DFT results

[WC] Al3GaAs4 (space group R3m), biaxial ε∥ = -1%, (0001) plane: volume = 22.9 Å³ per atom
[SevenNet-l3i5 (machine-learned potential)] Al2Pt4MnCr (space group P4/mmm) (remark: not the ground state): lowest optical phonon at the zone centre (negative if imaginary) = 51.03 cm⁻¹
[PET-OMat-S (machine-learned potential)] Fe6NiCo (space group Cmmm): bulk modulus = 156 GPa
[DFT (PBEsol)] Cu2LaYS4 (space group I-4m2) (remark: without LO-TO splitting): highest zone-center phonon frequency = 315 cm⁻¹
[GAM] FeY2C (space group Immm), FM state (remark: doubtful): volume = 20.9 Å³ per atom
[r2SCAN meta-GGA] isoferroplatinum (Pt3Fe) (remark: not the ground state): lattice constant a = 3.891 Å, density = 18.07 g/cm³, mean distance to the nearest neighbour = 2.751 Å, shortest distance from Pt to its first shell of neighbours = 2.751 Å, longest distance from Pt to its first shell of neighbours = 2.751 Å [experiment: a = 3.88 Å (L1_2), density 18.42 g/cm³ (isoferroplatinum, calculated from X-ray cell)]
[DFT (PBEsol)] GaInPd4Nb2 (space group Pmmm): volume = 15.7 Å³ per atom
[rev-vdW-DF2] Sn5SSe8Te (space group P3m1): volume = 26.5 Å³ per atom